DFT results

bare Ir(111), O atom (bonded to 3 Ir of the surface) of the adsorbed product of the step OH* → O* + H* (earlier: OH is adsorbed alone), coverage 0.98 per nm² by r2SCAN ΔSCF on r2SCAN+rVV10 geometries (remark: not checked against measurements; the product may have lower forms) → core-level O 1s binding-energy shift (relative to O bonded to 2 H in gaseous H2O, after adding the adsorbate-free surface's work function) -4.22 eV, initial-state part of the O 1s shift (relative to O bonded to 2 H in gaseous H2O, after adding the adsorbate-free surface's work function) 2.42 eV, final-state (screening) part of the O 1s shift (relative to O bonded to 2 H in gaseous H2O, after adding the adsorbate-free surface's work function) -6.64 eV
α-cristobalite SiO2(101) with 4.9 single silanols per nm², reaction O-Mn(C5H5)* + H2O → O-Mn(OH)* + CpH (co-reactant's ligand exchange; following O-H* + MnCp2 → O-Mn(C5H5)* + CpH; the grafted Mn is bonded to one O and one OH of the surface), 1.63 nm² cell by rev-vdW-DF2//r2SCAN+rVV10 (remark: not checked against measurements; the reference surface isn't in its lowest form; the reference surface relaxed to a lower form) → adsorption energy before reaction (negative if bound) -0.68 eV, reaction energy (from the separated reactants to the separated products) 0.07 eV, reaction energy (from the separated reactants to the adsorbed products, before desorption) -0.66 eV, desorption energy of the gaseous product 0.73 eV
AlMo3 [Pm-3n], Y_Mo by RPBE on r2SCAN geometries (remark: not checked against measurements) → solution energy (against bulk Y and bulk Mo) 2.04 eV
amorphous mixed oxide of indium, gallium and zinc in the atomic proportions 1:4:1, O atom (of a hydroxyl; neighbours Ga at 1.83 Å (which has 4 O), Zn at 2.01 Å (5 O); H at 1.008 Å; 1.01 Å from the defect) at interstitial H (charge +1; as a hydroxyl; nearest metals Ga at 2.3 Å, Ga at 2.4 Å, Zn at 2.5 Å, Zn at 2.6 Å and Ga at 3.1 Å) by DFT-r2SCAN (remark: such values missed their lab check; a learned potential made the glass) → quadrupole coupling C_Q of ¹⁷O 5.42 MHz, field-gradient asymmetry η 0.47
ordered Hf0.5Zr0.5O2 [Pc], (Y_Hf–H_i) defect complex, polar orthorhombic phase, Hf and Zr in alternate (001) planes, charge +1, spin 1/2, about C1 symmetry, nucleus: Zr with 7 O at 2.06 to 2.24 Å, 2.16 Å from the atom with the most spin by r2SCAN on HSE06 geometries (remark: the isotropic part lacks core polarization; in a test radical the isotropic part was over 25% off the all-electron value) → axial ⁹¹Zr hyperfine coupling b (A∥ = a + 2b) -0.49 MHz
hydroxylated (111) surface of bixbyite-type In2O3 with a bridging OH coverage of 3.4 nm⁻², surface In atom (bonded to 5 O, and to N of the adsorbate; 1.3 Å below the adsorbate-free surface's top heavy atom) beside the adsorbed product of the step O-H* + SiH2(NEt2)2 → O-SiH2(NEt2)* + HNEt2, adsorbate coverage of 0.56 per nm² by HSE06 ΔSCF on r2SCAN+rVV10 geometries (remark: its lab check passed, but had no case like this; its calibration, in a metal, may not carry over; the product may have lower forms) → core-level In 3d5/2 binding energy (from the vacuum level of the adsorbate-free surface, calibrated to one measured line) 448.47 eV
wurtzite OZn [P63mc], (F_O–Vac_Zn) defect complex, total spin moment of 1 μB in the 0 charge state and 0 μB in the -1 charge state by DD-r2SCAN + one-dimensional multiphonon theory with HSE06 coupling (remark: the carrier changes its orbital on the way; from an extrapolated curve; near or past the s-wave limit, so it only shows fast capture; such values missed their lab check badly, and real capture can be far faster) → direct multiphonon capture cross-section at 300 K (hole capture at charge -1) 1.4e-13 cm²
Ge(OH)F2-SiH3 + H2O2 reaction in water (Ge–Si bond oxidation, cluster model of SiGe), multistep oxidation in 1 M etchant with 3 extra explicit solvent waters by ωB97M-V/SMD//B3LYP-D4 (remark: this method missed its lab check) → Gibbs energy of the fourth intermediate relative to the separated reactants (with the bond broken and nothing in its place, 25 °C) -52.8 kJ/mol, Gibbs energy of the product complex relative to the separated reactants (25 °C) -428.1 kJ/mol
O on C's site near the interface of nitrided SiO2 on the polar faces of 4H-SiC, 0.9 Å into the 4H-SiC from interface 1, the Si face, (0001), of 4H-SiC against nitrided SiO2 by TASK (remark: one site in one model; shallow levels aren't counted) → stable charge with the Fermi level at the VBM of 4H-SiC 2 e, stable charge with the Fermi level at the CBM of 4H-SiC 0.00 e
amorphous mixed oxide of indium, gallium and zinc in the atomic proportions 4:1:1, O atom (bonded to 2 In, 1 Ga and 1 Zn; 3.36 Å from the defect) at an O vacancy holding one H (charge +1; as H on metal; the missing O was bonded to 2 In, 1 Ga and 1 Zn; nearest metals Ga at 1.9 Å, In at 2.3 Å, Zn at 2.5 Å, In at 2.7 Å and In at 3.9 Å) by LAK on r2SCAN geometries (remark: such values missed their lab check; a learned potential made the glass; the sign means little, as η is near 1) → quadrupole coupling C_Q of ¹⁷O -1.58 MHz
3R-MoS2 [R3m], Ru on Mo's site by DD-RSH-CAM → zero phonon line (electron capture at charge +1) 1.00 eV, relaxation energy (electron capture at charge +1) 0.21 eV, mean phonon energy (electron capture at charge +1) 23 meV, lower bound on the Huang Rhys factor (electron capture at charge +1) 9.1, classical barrier to nonradiative capture (electron capture at charge +1) 0.73 eV, emission peak if radiative (electron capture at charge +1) 0.79 eV
diamond (C), Ru_C, charge +1, spin 1/2, about D2d symmetry, nucleus: C with 4 C at 1.51 to 1.56 Å, 2.58 Å from the atom with the most spin, mean of 8 alike by DD-PBE0 on HSE06 geometries → isotropic ¹³C hyperfine coupling a 6.98 MHz, axial ¹³C hyperfine coupling b (A∥ = a + 2b) 1.47 MHz, net spin on the atom (in its Voronoi cell) 0.006 electrons
the second intermediate in the aqueous oxidation of the Ga-P bond of Ga(OH)2(H2O)-PH2 (a cluster model of GaP) by H2O2, 3 further explicit waters, etchant at 1 mol/L, multistep oxidation; at this point: with the bond whole and a new group other than water on the metal by B3LYP-D4/C-PCM → Ga-P distance (bond to the leaving group) 2.668 Å
a-In-Zn-O (cation ratio In:Zn = 2:1), In atom (bonded to 6 O; to 5 O without the defect; 3.40 Å from the defect) at an O vacancy holding one H (charge +1; as H on metal; the missing O was bonded to 1 In and 2 Zn; nearest metals Zn at 1.9 Å, In at 1.9 Å, Zn at 2.4 Å, In at 3.4 Å and In at 3.5 Å) by DFT-r2SCAN (remark: such values missed their lab check, which had only other elements; a learned potential made the glass) → quadrupole coupling C_Q of ¹¹⁵In -260 MHz, field-gradient asymmetry η 0.60
second transition state (TS2) of neutral aqueous hydrolysis of the Si–N bond in the Si3N4 cluster model SiF3–NHSi(OH)3, 3 further explicit waters, in pure water, associative path; at this point: H transfer by B3LYP-D4/C-PCM → Si-N distance (bond to the leaving group) 1.728 Å, magnitude of the imaginary frequency 368 cm-1
aqueous-phase [La(C2H4NO2)2(H2O)5]+, capped square antiprismatic, singlet, ligand bound by 2 amine N and 2 carboxyl O; ligand, in any protonation state: glycinate by B3LYP-D4/C-PCM with no outer waters → highest harmonic wavenumber 3843 cm-1
Pd2Si [P-62m], Fe2P-type phase, under pure shear stress on (11-20) along [0001] by DFT-PBEsol (remark: not checked against measurements) → engineering shear strain at the peak stress 15.8 %
A-type La2O3, (F_O–Ge_La) defect complex, charge -1, spin 1/2, on the O site with 4 La at a mean 2.39 Å, about C1 symmetry, nucleus: Ge with 2 O at 1.93 to 1.99 Å and 1 La at 3.24 Å, part of the defect and with the most spin by PBEsol on HSE06 geometries (remark: this charge is never the stable one) → net spin on the atom (in its Voronoi cell) 0.430 electrons
short-circuited IrAl(110)/wurtzite ZnO(0001)/IrAl(110) capacitor, 8-cation-layer film, IrAl (CsCl structure) strained to the film lattice, abrupt monodomain model, polarization pointing from the first layer to the last by r2SCAN+rVV10 (remark: not checked against measurements; the electrode is strained by up to 6.5%; an electrode reconstructed) → density of states at the Fermi level in cation plane 7 0.0045 per eV per cation, density of states at the Fermi level in cation plane 8 0.069 per eV per cation
Mo(110)-(2×1)-O, 0.5 ML O in threefold hollow sites, one impact of a neutral 25 eV Kr atom, along the normal, aimed 0.1 Å from the highest Mo atom, closest distance of the line 1.77 Å to O 1.1 Å above the top and 1.78 Å to O 1.1 Å above the top, with the slab at 0 K, when the force on the projectile is greatest by r2SCAN+rVV10 on r2SCAN geometries (remark: not checked against measurements; one trajectory, not a mean) → potential energy (relative to the slab at rest and the projectile far away) 14.52 eV
2H-MoTe2 (P63/mmc) with V on 4.17% of the Mo sites (5.4×10²⁰ cm⁻³), bulk layered crystal, periodic array of neutral dopants, at the undoped r2SCAN+rVV10 lattice by r2SCAN on r2SCAN+rVV10 geometries (remark: not checked against measurements) → change from spin-orbit coupling in the Fermi level's depth in the band (undoped host with as many holes in rigid bands) -0.018 eV
Re adatom on freestanding 1H-MoS2 (monolayer) with a triple S-column vacancy around one ring, adsorption geometry, 75-atom sheet under periodic boundary conditions by HSE06+rVV10 on r2SCAN+rVV10 geometries → highest filled level relative to the vacuum (on the atom's side) -5.87 eV, lowest empty level relative to the vacuum (on the atom's side) -4.92 eV
B-Nb2O5 [C2/c], Ce_Nb by r2SCAN with HSE06 band edges (remark: less sure for a partly filled d or f shell; the host's gap is unsure; not checked against measurements) → transition level above valence band (+3/+2) 1.25 eV, transition level below conduction band (+3/+2) 2.81 eV, transition level above valence band (+2/-1) 1.30 eV, transition level below conduction band (+2/-1) 2.76 eV, transition level above valence band (-1/-2) 3.61 eV, transition level below conduction band (-1/-2) 0.45 eV
pristine Si(100) in the p(2×2) asymmetric-dimer structure, band of the rock of CH3 bonded to Si (mixed with the antisymmetric Si-C stretch of CH3 bonded to Si; the 3rd highest in wavenumber of 3 such; 2 modes per cell) at the reacting site after the step SiMe3Cl → SiMe3* + Cl*, computational cell 1.2 nm² in area by r2SCAN+rVV10 (remark: the product may have lower forms) → harmonic wavenumber (intensity-weighted mean) 699 cm-1, harmonic wavenumber with D in place of H 545 cm-1